Computed values

Calculations on an ordered monolayer of the phosphonic acid C4H11O3P (R-PO(OH)2 → RPO3H* + H*, R = butyl, H* on a surface anion) on bare rutile SnO2(110) (3.11 molecules per nm², 2 per cell) with BEEF-vdW on rev-vdW-DF2 geometries (remark: not checked against measurements; sensitive to the slab's thickness; a proton has passed between the heads, so the equation gives their average form) yield a ΔE_rxn per molecule (vs uncoated surface + gas, negative if favourable) of -2.96 eV.
Calculations on an ordered monolayer of the phosphonic acid C12H24F3O3P (R-PO(OH)2 → RPO3H* + ½ H2, R = 12,12,12-trifluorododecyl) on bare Rh(111) (4.02 molecules per nm², 1 per cell) with r2SCAN+rVV10 on rev-vdW-DF2 geometries (remark: not checked against measurements) yield a ΔE_rxn per molecule (vs uncoated surface + gas, negative if favourable) of -2.78 eV and a bare-substrate work function of 5.25 eV.
Calculations on an ordered monolayer of the amine C4H11N (R-NH2 → RNH2*, R = butyl) on pristine (111) facet of Pt (3.75 molecules/nm², 1 per cell) with rev-vdW-DF2 (remark: not checked against measurements) yield a ΔE_rxn per molecule (vs uncoated surface + gas, negative if favourable) of -1.38 eV, a ΔE_rxn per unit area (vs uncoated surface + gas, negative if exothermic) of -5.2 eV/nm² and a bare-substrate work function of 5.99 eV.
Calculations on an ordered monolayer of the carboxylic acid C7H6O2 (R-COOH → RCOO* + ½ H2, R = phenyl) on pristine (111) facet of Au (3.43 molecules/nm², 1 per cell) with optB88-vdW on rev-vdW-DF2 geometries (remark: not checked against measurements; without the herringbone reconstruction) yield a ΔE_rxn per molecule (vs uncoated surface + gas, negative if favourable) of -0.05 eV.
Calculations on an ordered monolayer of the phosphonic acid C6H7O3P (R-PO(OH)2 → RPO3H* + ½ H2, R = phenyl) on pristine (111) facet of Ag (3.97 molecules/nm², 2 per cell) with optB88-vdW on rev-vdW-DF2 geometries (remark: not checked against measurements) yield a ΔE_rxn per molecule (vs uncoated surface + gas, negative if favourable) of -1.70 eV.
With optB88-vdW on rev-vdW-DF2 geometries, we obtain for an ordered monolayer of the carboxylic acid C9H18O2 (R-COOH → RCOO* + H*, R = octyl, H* on a surface anion) on bare rutile TiO2(110) (5.23 molecules/nm², 2 per cell) (remark: not checked against measurements; sensitive to the slab's thickness; not every molecule is bonded to the surface; protons moved, so the layer isn't quite the equation's product) a ΔE_rxn per molecule (vs uncoated surface + gas, negative if favourable) of -2.32 eV.
With rev-vdW-DF2, we obtain for an ordered monolayer of the thiol C11H24OS (R-SH → RS* + ½ H2, R = 11-hydroxyundecyl) on pristine (111) facet of Al (4.15 molecules/nm², 2 per cell) (remark: not checked against measurements; a thicker slab binds a little more weakly) a ΔE_rxn per molecule (vs uncoated surface + gas, negative if favourable) of -2.16 eV and a ΔE_rxn per unit area (vs uncoated surface + gas, negative if exothermic) of -9.0 eV/nm².
Calculations on an ordered monolayer of the alcohol C18H38O (R-OH → RO* + ½ H2, R = octadecyl) on bare Ta(110) (5.21 molecules per nm², 2 per cell) with BEEF-vdW on rev-vdW-DF2 geometries (remark: not checked against measurements) yield a ΔE_rxn per molecule (vs uncoated surface + gas, negative if favourable) of -2.98 eV and a bare-substrate work function of 5.01 eV.
Calculations on an ordered monolayer of the phosphonic acid C18H39O3P (R-PO(OH)2 → RPO3H* + H*, R = octadecyl, H* on a surface anion) on bare tetragonal SrTiO3(001), TiO2-ended (2.2 molecules/nm², 2 per cell) with rev-vdW-DF2 (remark: not checked against measurements) yield a ΔE_rxn per molecule (vs uncoated surface + gas, negative if favourable) of -4.29 eV and a ΔE_rxn per unit area (vs uncoated surface + gas, negative if exothermic) of -9.5 eV/nm².
With BEEF-vdW on rev-vdW-DF2 geometries, we obtain for an ordered monolayer of the aminosilane C15H33NSi (O-H* + R-SiMe2(NMe2) → O-SiMe2R* + HNMe2, R = undec-10-enyl) on 4H-polytype SiC(0001) with every topmost Si atom bearing one OH (2.04 molecules/nm², 1 per cell) (remark: not checked against measurements; on the hexagonally stacked one of this polytype's two terraces; the reference surface relaxed to a lower form) a ΔE_rxn per molecule (vs uncoated surface + gas, negative if favourable) of -0.64 eV.
Calculations on an ordered monolayer of the carboxylic acid C7HF5O2 (R-COOH → RCOO* + ½ H2, R = pentafluorophenyl) on bare Cu(100) (3.94 molecules per nm², 2 per cell) with BEEF-vdW on rev-vdW-DF2 geometries (remark: not checked against measurements) yield a ΔE_rxn per molecule (vs uncoated surface + gas, negative if favourable) of -1.16 eV and a bare-substrate work function of 4.74 eV.
Calculations on an ordered monolayer of C6H6O (R-OH → RO* + H*, R = phenyl, H* on a surface anion) on clean RuO2(110) surface (2.55 molecules/nm², 1 per cell) with optB88-vdW on rev-vdW-DF2 geometries (remark: not checked against measurements; r2SCAN+rVV10's magnetism here may be an artefact; without spin, though the layer may be magnetic) yield a ΔE_rxn per molecule (vs uncoated surface + gas, negative if favourable) of -2.63 eV.
Calculations on an ordered monolayer of the silanetriol C4H12O3Si (O-H* + R-Si(OH)3 → O-Si(OH)2R* + H2O, R = butyl) on Si(111), with one OH on each top Si atom (3.13 molecules/nm², 2 per cell) with r2SCAN+rVV10 on rev-vdW-DF2 geometries (remark: not checked against measurements; the silanes aren't cross-linked) yield a ΔE_rxn per molecule (vs uncoated surface + gas, negative if favourable) of -1.20 eV.
Calculations on an ordered monolayer of the thiol C6H6S (R-SH → RS* + H*, R = phenyl, H* on a surface anion) on bare rutile GeO2(110) (3.74 molecules/nm², 2 per cell) with rev-vdW-DF2 (remark: not checked against measurements; sensitive to the slab's thickness) yield a ΔE_rxn per molecule (vs uncoated surface + gas, negative if favourable) of -1.33 eV and a ΔE_rxn per unit area (vs uncoated surface + gas, negative if exothermic) of -5.0 eV/nm².
With rev-vdW-DF2, we obtain for an ordered monolayer of the thiol C7H8S (R-SH → RS* + ½ H2, R = benzyl) on bare RuAl(110) (3.19 molecules per nm², 2 per cell) (remark: not checked against measurements; r2SCAN+rVV10's magnetism here may be an artefact; a ring has leant over, and binds through its carbons) a ΔE_rxn per molecule (vs uncoated surface + gas, negative if favourable) of -2.83 eV and a ΔE_rxn per unit area (vs uncoated surface + gas, negative if exothermic) of -9.0 eV/nm².
Calculations on an ordered monolayer of the carboxylic acid C8H8O2 (R-COOH → RCOO* + H*, R = benzyl, H* on a surface anion) on bare w-ZnO(10-10) (2.98 molecules/nm², 1 per cell) with optB88-vdW on rev-vdW-DF2 geometries (remark: not checked against measurements) yield a ΔE_rxn per molecule (vs uncoated surface + gas, negative if favourable) of -2.96 eV.